monoclinic MgPb in C2/m, monoclinic by PBEsol => avg. NN distance at the Mg site (11 neighbors) 3.271 Å